compound  system  method  remark  thermodynamic charge-state transition energy (+1/0) from the valence band top of Si0.25Ge0.75 [eV]
Ge•(Si₂Ge) dangling bond near the relaxed Si0.25Ge0.75(001)/SiO2 boundary  0.9 Å into the Si0.25Ge0.75 from interface 1  HSE06  one site in one model; one charge is only metastable; this method failed its lab check on Si and SiC  -0.44